First-principles data

According to DFT-PBEsol, perovskite SrTiO3 with 5 Ti replaced by Sn in a supercell of 8 formula units (one quasi-random cell, stress-free, space group P1, pseudocubic axes a ≤ b ≤ c) (remark: not checked against measurements; the cell is polar, so this may be a frozen ferroelectric's response; omits the quantum motion that keeps real SrTiO3 non-polar; includes local shifts around the defects) has an ionic polarization calculated from formal charges of 5.9 μC/cm2.

At the DFT (LDA) level, a rutile cell of 16 TiO2 formula units with 2 Ti replaced with Al and 1 O atom removed (lowest arrangement found, (100) film at +1% biaxial strain, space group P1, the ideal rutile cell's axes) (remark: not checked against measurements; the rutile cell can't hold a distortion that may lower it; the cell is polar, so this may be a frozen ferroelectric's response; undoped rutile TiO2 comes out much too soft; includes local shifts around the defects) shows an ionic polarization calculated from formal charges of 8.6 μC/cm2.

At the DFT-PBEsol level, TiO2 in the rutile structure with Sn occupying 1 of the Ti sites in 8 formula units ((101) film clamped to the lattice of RuO2, space group P1, the ideal rutile cell's axes) (remark: not checked against measurements; functionals disagree on whether it's polar; for one orientation of the dopants; the cell is polar, so this may be a frozen ferroelectric's response; undoped rutile TiO2 comes out much too soft; includes local shifts around the defects) shows an ionic polarization calculated from formal charges of 6.7 μC/cm2.

According to DFT (LDA), perovskite CaTiO3 with 3 Ti replaced by Sn in a supercell of 8 formula units (one quasi-random cell, stress-free, space group P1, pseudocubic axes a ≤ b ≤ c) (remark: not checked against measurements; the cell is polar, so this may be a frozen ferroelectric's response; includes local shifts around the defects) has an ionic polarization calculated from formal charges of 3.3 μC/cm2.